[r2SCAN] Ga-Zn-O in the amorphous phase (Ga:Zn at. ratio 5:1), O atom (bonded to 3 Ga at 1.84 to 1.87 Å), defect-free, quenched sample 6 (remark: such values missed their lab check; a learned potential made the glass): quadrupole coupling C_Q of ¹⁷O = 5.32 MHz, field-gradient asymmetry η = 0.16
[HISS] InP, Pd replacing In (Pd(In)), net spin 3 μB at charge 0 and 2 μB at charge -1 (remark: the spin is unsure; such values missed their lab check): relaxation energy (charge 0, from the geometry of charge -1) = 0.18 eV, Huang Rhys factor (charge 0, from the geometry of charge -1) = 12, effective phonon energy (charge 0, along the 0/-1 configuration coordinate) = 14 meV, relaxation energy (charge -1, from the geometry of charge 0) = 0.19 eV, Huang Rhys factor (charge -1, from the geometry of charge 0) = 12, effective phonon energy (charge -1, along the 0/-1 configuration coordinate) = 14 meV
[DD-PBE0 on HSE06 geometries] monoclinic HfO₂ [P2₁/c], Sn replacing Hf adjacent to Lu replacing Hf (Sn(Hf)–Lu(Hf)), charge 0, spin 1/2, about C1 symmetry: net spin on all the Hf atoms = -0.02 electrons, net spin on all the Lu atoms = 0.01 electrons, net spin on all the O atoms = 1.02 electrons, net spin on all the Sn atoms = -0.01 electrons
[HSE06] α-quartz SiO₂ [P3₂21], F at an interstitial site adjacent to Hf replacing Si (Fᵢ–Hf(Si)), net spin 1 μB at charge 0 and 0 μB at charge -1, in a metastable form at charge 0 (remark: such values missed their lab check): relaxation energy (charge 0, from the geometry of charge -1) = 1.38 eV, Huang Rhys factor (charge 0, from the geometry of charge -1) = 33, effective phonon energy (charge 0, along the 0/-1 configuration coordinate) = 34 meV, relaxation energy (charge -1, from the geometry of charge 0) = 2.18 eV, Huang Rhys factor (charge -1, from the geometry of charge 0) = 63, effective phonon energy (charge -1, along the 0/-1 configuration coordinate) = 30 meV
[RPBE] single Al atom adsorbed at the B step edge (triangular microfacet) of Zn(0001) (remark: the same calculation in r2SCAN+rVV10 missed its lab check on barriers; the adatom is metastable, as it's lower once it enters or rearranges the surface): hopping barrier along the step's foot = 0.191 eV, barrier for descending the step by a hop, from its upper edge = 0.493 eV, barrier for descending the step by exchange, from its upper edge = 0.043 eV
[HSE06 on r2SCAN geometries] Ga-Zn-O in the amorphous phase (Ga:Zn at. ratio 1:5), Ga atom (bonded to 4 O; 3.87 Å from the defect) at interstitial H (charge -1; as a hydroxyl; nearest metals Zn at 2.5 Å, Zn at 2.5 Å, Zn at 3.3 Å, Zn at 3.4 Å and Zn at 3.6 Å) (remark: such values missed their lab check; a learned potential made the glass; it may ionize in a larger cell; metals trap two of the electrons, and in HSE06 such forms are almost never as stable as charge +1): quadrupole coupling C_Q of ⁷¹Ga = 11.1 MHz
[r2SCAN+rVV10] GeS₂ (amorphous), one H2O molecule, at one cell's lowest site, centred 2.41 Å from the nearest atom of the undisturbed glass, closest contact H to S 2.14 Å, at rest (remark: a learned potential made the glass; bonds of the glass change): Bader charge of the molecule = -0.01 e, longest bond length in the molecule = 0.994 Å, largest displacement of an atom of the glass = 0.72 Å, strain energy of the glass = 0.55 eV
[r2SCAN+rVV10//rev-vdW-DF2] the reaction HCOOH* → CHOH* + O* on Mo(110) precovered with 2.3 acac per nm², 1.75 nm² cell, acac: acetylacetonate (remark: the same calculation in rev-vdW-DF2 missed its lab check on clean surfaces' barriers; the layer has a lower arrangement that the search missed; any barrier to entering the layer is left out): energy of the transition state relative to the gas-phase reactant = -1.20 eV
[RPBE] (0001) twin boundary in WC-type TaN, pulled along its normal at 0 K with the lateral lattice held, 16-site bicrystal 2.9 Å across at its narrowest with boundaries 11 Å apart, 520 eV cutoff (remark: not checked against measurements; usually a few % past an instability): ideal tensile strength (the highest normal stress) = 74.3 GPa
[binary-encounter-Bethe (BEB) theory on G0W0 levels//ωB97X-D3(BJ)] gaseous BMeBr2, name: dibromo(methyl)borane (remark: not checked against measurements): total electron-impact ionization cross section at 100 eV = 12.6 Å², total electron-impact ionization cross section at 200 eV = 9.50 Å², total electron-impact ionization cross section at 500 eV = 5.36 Å², total electron-impact ionization cross section at 1000 eV = 3.20 Å²
[harmonic transition-state theory on r2SCAN+rVV10//rev-vdW-DF2] the reaction CH3OH* → CH3O* + H* on Ru(10-15) precovered with 2.4 Me-amd per nm², 1.69 nm² cell, Me-amd: N,N'-dimethylacetamidinate (remark: the same calculation in rev-vdW-DF2 missed its lab check on clean surfaces' barriers; any barrier to entering the layer is left out): log10 of the reaction probability per collision from the gas (300 °C, if the layer doesn't block it) = -0.9
[PBEsol on HSE06 geometries] wurtzite AlN [P63mc], W on Al's site, charge +1, spin 1, about C3v symmetry, nucleus: Al with 4 N at 1.89 to 1.91 Å, 3.26 Å from the atom with the most spin, mean of 3 alike (remark: the isotropic part lacks core polarization): isotropic ²⁷Al hyperfine coupling a = 11.0 MHz, axial ²⁷Al hyperfine coupling b (A∥ = a + 2b) = 1.08 MHz
[rev-vdW-DF2 on r2SCAN+rVV10 geometries] one B atom on free-standing monolayer h-BN with a four-atom hole (one B and its three neighbours) (remark: r2SCAN+rVV10 missed the one such barrier measured; bonds of the sheet break open; changing places with one of the sheet's atoms may be far easier; partly strain, at r2SCAN+rVV10's lattice constant): energy relative to the free atom (at the transition state for passing through) = -3.33 eV, energy relative to an adatom on the pristine sheet (at the transition state for passing through) = -2.67 eV
[ωB97M-V//ωB97X-D3(BJ)] gas-phase exchange Pt(CH₃)₂(cod) + AlH(CH₃)₂ = PtH(CH₃)(cod) + Al(CH₃)₃, cod: 1,5-cyclooctadiene (remark: not checked against measurements): reaction enthalpy at 298 K = -40.3 kJ/mol, Gibbs energy of reaction at 100 °C and 1 bar = -44.0 kJ/mol, Gibbs energy of reaction at 200 °C and 1 bar = -44.7 kJ/mol, Gibbs energy of reaction at 300 °C and 1 bar = -45.3 kJ/mol, Gibbs energy of reaction at 400 °C and 1 bar = -45.9 kJ/mol
[r2SCAN] Mg at the Σ3 (111)[1-10] symmetric tilt grain boundary (coherent twin) in fcc Ir, substituting for Ir, 1.3 solute atoms per nm²: shortest Mg-Ir distance = 2.73 Å, Bader charge of the Mg solute = 1.64 e, expansion normal to the boundary, relative to the clean one = 0.00 Å
[HSE06 + one-dimensional multiphonon theory] cuprite Cu₂O, vacant Cu site (Va(Cu)), net spin 1 μB at charge 0 and 0 μB at charge -1, in a metastable form at charge 0 (remark: from an extrapolated curve; other routes probably dominate; such values missed their lab check badly, and real capture can be far faster): direct multiphonon capture cross-section at 300 K (hole capture at charge -1) = 2e-15 cm², direct multiphonon capture cross-section at 150 K (hole capture at charge -1) = 1.6e-15 cm², direct multiphonon capture cross-section at 450 K (hole capture at charge -1) = 2.9e-15 cm², direct multiphonon capture coefficient at 300 K (hole capture at charge -1) = 1.7e-08 cm³/s, activation energy of the capture cross-section near 300 K (hole capture at charge -1) = 0.02 eV